First-principles data

Compound; Space group; Theory; Formation enthalpy [eV atom⁻¹]
Cu1 Pd1 Ti4; No. 97; vdW-DF2; -0.12